Formula; Symmetry; System; Method; Remark; N(E) within ~0.2 eV of EF [states/eV per atom]
Hf₂PbC MAX phase; -; -; PBEsol; -; 0.377
NbRu₃; -; (0001) surface slab, about 9 Å thick; HSE06; -; 0.729
HfTi₄N₅; #139; -; TM; -; 0.419
Ba₂Sr₂Zn; -; (001) surface slab, about 13 Å thick (on the ordered crystal's own axes), with Ca for the outermost Sr; r2SCAN; -; 1.344
WReS4; Pmmn; sheet, 1 layer; vdW-DF3-opt2; -; 0.478
TaRh2Al; -; (110) film, about 10 Å thick, with In for the outermost Al; HSE06; doubtful; 0.552
Mg₂Ir₃Sb; -; (10-10) surface slab, about 8 Å thick (on the ordered crystal's own axes), with Zn for the outermost Mg; LDA; -; 0.635
ScRhSi₃; #65; (100) face, 5.9 Å film; HSE12s; -; 0.471